{"compound": "amorphous InGaZnO4 of low density (4.75 g/cm³)", "system": "In atom (neighbours O at 2.03, 2.12 and 2.17 Å; H at 1.71 Å; nearest metal Zn at 3.03 Å; 1.71 Å from the defect) at an O vacancy holding two H (charge 0; as two H on metals; the missing O was bonded to 2 In and 1 Zn; nearest metals In at 2.1 Å, In at 2.5 Å, Zn at 2.5 Å, Zn at 2.6 Å and Zn at 3.7 Å)", "method": "r²SCAN", "remark": "not checked against measurements; a learned potential made the glass; with the core hole its sign may differ", "initial-state In 1s binding-energy shift (relative to its element's mean in the defect-free film) [eV]": 0.29, "initial-state In 1s binding-energy shift (relative to the same atom without the defect) [eV]": -0.03}
{"compound": "amorphous fluorinated silicon oxide (SiOF) with 7 at.% fluorine (simulation cell Si₃₆F₈O₆₈)", "system": "reaction Si-O + H2O → Si-OH + H-O of one molecule with one Si-O bond, single bond of length 1.62 Å chosen for a low saddle-point energy, nearest neighbours 1 F and 3 O for the attacked Si and 2 Si for the leaving O, angle at the latter 135°", "method": "r2SCAN+rVV10", "remark": "this method missed its lab check on reaction energies; the glass is a bond-switching model", "reaction energy (from the free gas and the empty glass, negative if favourable) [eV]": -0.40}
{"compound": "decomposition of surface-bound CH₂NC to surface-bound CHNC and hydrogen adatom on Ir(111)", "method": "RPBE//rev-vdW-DF2", "remark": "not checked against measurements", "reaction energy (each species adsorbed separately) [eV]": 0.40}
{"compound": "bare (0001) face of ruthenium", "system": "reaction PhCOOH → C7H5O2* + H* (by O-H scission; PhCOOH = benzoic acid), A = 1.01 nm² per cell", "method": "RPBE//r2SCAN+rVV10", "remark": "r2SCAN+rVV10 missed its lab check on barriers", "activation barrier (from the adsorbed state) [eV]": 0.52, "transition-state energy (relative to the separated reactants) [eV]": 0.14}
{"compound": "monoclinic Al₇GaN₈", "space_group": "Cm", "system": "chromium substitutional on gallium, atomically ordered alloy", "method": "r2SCAN with HSE06 band edges", "remark": "this method missed its lab check on levels", "zero phonon line (hole capture at charge 0) [eV]": 2.83, "relaxation energy (hole capture at charge 0) [eV]": 0.76, "mean phonon energy (hole capture at charge 0) [meV]": 82, "lower bound on the Huang Rhys factor (hole capture at charge 0)": 9.2, "classical barrier to nonradiative capture (hole capture at charge 0) [eV]": 1.42, "emission width at 300 K (hole capture at charge 0) [eV]": 0.61}
{"compound": "the gas-phase reaction TiF4(NMe3) → TiF4 + NMe3", "method": "PBE0-D3(BJ)", "remark": "not checked against measurements", "bond dissociation enthalpy at 298 K [kJ/mol]": 85.8, "reaction entropy at 298 K and 1 bar [J/(mol K)]": 164}
{"compound": "SiO2 on the polar faces of 4H-SiC", "system": "O atom (bonded to 2 Si at 1.60 to 1.61 Å with an angle of 144°; 5.6 Å into the amorphous SiO2 from the interface at the Si face (0001) of 4H-SiC) in a stack", "method": "PBEsol ΔSCF on HSE06 geometries", "remark": "atoms' shifts narrowly missed their lab check; one small model of the interface", "core-level O 1s binding-energy shift (relative to the mean line inside the amorphous SiO2) [eV]": 0.03, "initial-state part of the O 1s shift (relative to the mean line inside the amorphous SiO2) [eV]": -0.07, "final-state (screening) part of the O 1s shift (relative to the mean line inside the amorphous SiO2) [eV]": 0.10}
{"compound": "orthorhombic TiSi₂ (titanium disilicide)", "space_group": "Fddd", "system": "N bound to the Si vacancy, N coordinated by 1 Si and 3 Ti, vacancy formation energy included, N referenced to N₂ gas and removed Si to elemental Si", "method": "PBEsol on rescaled r2SCAN geometries", "remark": "not checked against measurements", "solution energy (without zero-point energy) [eV]": 2.15, "solution energy (with zero-point energy from r2SCAN) [eV]": 2.16}
{"compound": "perovskite SrTiO3 with 1 La for Sr and 1 Li for Sr in 4 formula units", "system": "lowest arrangement found, stress-free, space group Cm, pseudocubic axes a ≤ b ≤ c", "method": "PBEsol", "remark": "not checked against measurements; the cell is polar, so this may be a frozen ferroelectric's response; omits the quantum motion that keeps real SrTiO3 non-polar; includes local shifts around the defects", "ionic polarization from formal charges [μC/cm²]": 33.4}
{"compound": "CH₃CC_ads on molybdenum (111)", "method": "optB88-vdW//rev-vdW-DF2", "remark": "the same calculation in rev-vdW-DF2 missed its lab check", "formation energy (against CH4(g) and H2(g)) [eV]": 2.02}
{"compound": "anatase titanium(IV) oxide", "space_group": "I4₁/amd", "system": "germanium substitutional on titanium, most stable geometry for each charge state", "method": "r²SCAN", "remark": "not checked against measurements", "relaxation volume (charge +1, Fermi level at the valence band top) [Å³]": -1.0, "relaxation volume (charge +1, Fermi level at the conduction band bottom) [Å³]": -1.6}
{"compound": "fcc metallic silver", "method": "PBEsol", "remark": "not checked against measurements", "squared Drude plasma energy [eV²]": 84.6}
{"compound": "amorphous Al₂O₃ surface with an OH density of 7.2 nm⁻²", "system": "MoCl5 adsorbed on a full inhibitor layer of (dimethylamino)dimethyl(octyl)silane (bound by SiMe2(nOct)(NMe2) + H* → SiC10H23* + C2H7N; 2.7 per nm²), A = 1.11 nm² per cell", "method": "transition-state theory on rev-vdW-DF2//r2SCAN+rVV10", "remark": "not checked against measurements; energies may be too low, as the slab itself rearranged; one patch of a glass that a learned potential made; the slab has a lower form; with estimated vibrations", "Arrhenius activation energy of molecular desorption (400 °C) [eV]": 0.60}
{"compound": "reaction ScCl₂I(g) + e⁻ → ScClI⁻(g) + Cl(g)", "method": "B2GP-PLYP-D3(BJ)//ωB97X-D3(BJ)", "remark": "not checked against measurements; spin-contaminated", "thermochemical threshold energy at 0 K [eV]": 3.63}
{"compound": "unsupported (010) nanosheet comprising 6 cationic layers of orthorhombic Pca21-Hf₀.₅Zr₀.₅O₂", "system": "polar axis c, Hf and Zr in alternate planes, with 1 × (3 O replaced by 2 N) on each face per 27 Å² cell", "method": "r2SCAN on r2SCAN+rVV10 geometries", "remark": "not checked against measurements", "surface energy (mean of both faces, relative to the crystal and free NH3 and H2O at 0 K) [J/m2]": 5.0, "energy relative to the bulk monoclinic (P21/c) phase and free NH3 and H2O at 0 K [meV per cation]": 1434.2, "energy of the crystal that it was cut from relative to the bulk monoclinic (P21/c) phase [meV per cation]": 54.6, "energy change from the bare film (per 3 O replaced by 2 N, taking up NH3 and giving off H2O, negative if favorable) [eV]": 5.026, "magnitude of the difference between its faces' vacuum levels [eV]": 1.39}
{"compound": "polar orthorhombic (Pca21) HfO2 with Dy on 12.5% of the cation sites and compensating vacancies on 3.12% of the O sites", "system": "stress-free, one quasi-random Hf28Dy4O62 cell", "method": "r²SCAN", "remark": "not checked against measurements", "mean optical permittivity": 4.58}
{"compound": "CsCl-type LuHg", "space_group": "Pm-3m", "system": "r2SCAN structure", "method": "LAK", "product ρλ of resistivity and mean free path (constant mean free path) [×10⁻¹⁶ Ω m²]": 11.8}
{"compound": "HBr adsorbed on TiN(111), with a full layer of O in the places of the next N", "system": "coverage 1.08 per nm², intact", "method": "r2SCAN+rVV10", "remark": "an idealized termination", "net Bader charge on the adsorbate [e]": 0.00, "work function change on adsorption [eV]": 0.37}
{"compound": "AlN(101̄0) with 1 ML of NH₂ on Al and 1 ML of H on N (1 ML = one per top-layer atom of that element)", "system": "C atom (in C2H7AlN; bonded to 2 H, C and Al) of the adsorbed product of the step N-AlEt2* + NH3 → N-AlEt(NH2)* + C2H6 (earlier: AlEt3 monomer binds at N-H and loses Et as C2H6), 1.08 nm⁻² coverage", "method": "r2SCAN ΔSCF on r2SCAN+rVV10 geometries", "remark": "its lab check passed, but had no case like this; the product may have lower forms", "core-level C 1s binding energy (from the vacuum level of the adsorbate-free surface, calibrated to one measured line) [eV]": 287.85}
{"compound": "Si substituting for Al at the Σ3 (112)[11̄0] symmetric tilt grain boundary in RuAl with the CsCl structure", "system": "one impurity atom per 0.87 nm²", "method": "PBEsol", "remark": "not checked against measurements", "segregation energy from a substitutional site in bulk RuAl (negative if bound) (most stable site) [eV]": 0.07}
{"compound": "non-crystalline SiBCN with 8 atom % H (represented by Si₂₈B₂₄N₅₄C₈H₁₀)", "system": "one H2O molecule, at the limiting constriction of one cell, ringed by 4 Si, 5 B and 9 N atoms, centre 1.78 Å from the nearest atom of the unperturbed matrix, nearest contact O–H at 1.86 Å", "method": "r2SCAN+rVV10", "remark": "the glass is a bond-switching model; for the intact gas, which may also react with the glass; a lower path may be missing", "length of the hop over the barrier [Å]": 3.6, "largest net move of an atom of the glass in the hop over the barrier [Å]": 0.4, "barrier of that single hop from its shallower side (at coarser settings) [eV]": 0.50, "barrier of that single hop from its deeper side (at coarser settings) [eV]": 0.57}
{"compound": "β-Si₃N₄(0001) (6.0 NH₂/nm², 6.0 NH/nm²)", "system": "surface Si atom (bonded to 3 N, and to S of the adsorbate; 1.4 Å below the adsorbate-free surface's top heavy atom) beside reacted atomic S (turned into H2NS (with NH2 from the slab, on Si)), 0.67 nm⁻² coverage", "method": "r2SCAN ΔSCF on r2SCAN+rVV10 geometries", "remark": "its lab check passed, but had no case like this; other products may be lower", "core-level Si 2p3/2 binding energy (from the vacuum level of the adsorbate-free surface, calibrated to one measured line) [eV]": 104.82, "core-level Si 2p3/2 binding-energy shift (relative to the substrate's own line) [eV]": 0.15, "initial-state part of the Si 2p3/2 shift (relative to the substrate's own line) [eV]": 0.22, "final-state (screening) part of the Si 2p3/2 shift (relative to the substrate's own line) [eV]": -0.07}
{"compound": "cubic BN (boron nitride)", "space_group": "F4̄3m", "system": "slip by 1/2[11̄0] on the (111) plane, shuffle plane, 3% tension along the slip-plane normal, work done against that constant stress included", "method": "PBEsol on r2SCAN geometries", "remark": "not checked against measurements; the crystal is soft or unstable, so it depends on the cell's height", "unstable stacking fault energy (relaxed only along the normal) [mJ/m²]": 6155}
{"compound": "gaseous Al2Cl6", "system": "name: aluminium trichloride dimer", "method": "ωB97M-V//ωB97X-D3(BJ)", "change in the cation's energy on relaxing from the neutral's geometry [eV]": -0.90}